[r2SCAN+rVV10] Ag8 In5 Ni1 (Pm, no. 6), neutral vacancy on the indium sublattice (site 5 of 5), 28-atom cell, from the pure elements: defect formation enthalpy ΔH_f = 0.82 eV
[r²SCAN] C5 Hf1 Zr5 (P-1, no. 2), neutral interstitial nitrogen, 33-atom cell, from the pure elements: defect formation enthalpy ΔH_f = -4.66 eV
[LDA] As2 Cs1 K1 Zn2 (P-3m1, no. 164), neutral interstitial copper, 24-atom cell, from the pure elements (remark: doubtful: it includes the strain energy of another functional's geometry): defect formation enthalpy ΔH_f = 1.38 eV
[r2SCAN+SOC] Hf1 Sc2 Zn6 (P6/mmm, no. 191), neutral hafnium antisite on the scandium site, 27-atom cell, from the pure elements: defect formation enthalpy ΔH_f = 0.44 eV
[BEEF-vdW] C8 Hf2 Mo3 Ta3 (P1, no. 1), neutral molybdenum antisite on the tantalum site (site 2 of 3), 32-atom cell, from the pure elements (remark: doubtful: it includes the strain energy of another functional's geometry): defect formation enthalpy ΔH_f = 1.48 eV
[r2SCAN+D3(BJ)] As3 Ga2 In5 P4 (Cm, no. 8), neutral vacancy on the arsenic sublattice (next to 1 Ga and 3 In), 42-atom cell, from the pure elements (remark: doubtful): defect formation enthalpy ΔH_f = 2.78 eV
[LDA] Bi1 Sb3 Se1 Te5, neutral vacancy on the antimony sublattice (site 3 of 3) in a sheet, 20-atom cell, from the pure elements (remark: doubtful: it includes the strain energy of another functional's geometry): defect formation enthalpy ΔH_f = 1.68 eV
[optB88-vdW] Mo3 S2 Se6 W1 (Pm, no. 6), neutral vacancy on the selenium sublattice (site 2 of 6), 24-atom cell, from the pure elements (remark: doubtful: it includes the strain energy of another functional's geometry): defect formation enthalpy ΔH_f = 2.63 eV
[r2SCAN+SOC] Bi1 La4 Te7 (P-4m2, no. 115), neutral vacancy on the lanthanum sublattice (next to 9 Te), 24-atom cell, from the pure elements (remark: doubtful: it includes the strain energy of another functional's geometry): defect formation enthalpy ΔH_f = 5.92 eV
[r2SCAN+D3(BJ)-ATM] Ba2Ag4SbAs3 (P-4m2), neutral Ag vacancy (site 3 of 3), 30-atom cell, from the pure elements (remark: doubtful: it includes the strain energy of another functional's geometry): defect formation enthalpy ΔH_f = 0.38 eV
[r²SCAN] Cd1 Mg1 O5 Zn3 (Cm, no. 8), neutral vacancy on the oxygen sublattice (site 4 of 5), 30-atom cell, from the pure elements: defect formation enthalpy ΔH_f = 3.65 eV
[rVV10] Hf1 S1 Se3 Zr1 (P3m1, no. 156), neutral vacancy on the sulfur sublattice (next to 3 Zr), 48-atom cell, from the pure elements: defect formation enthalpy ΔH_f = 4.00 eV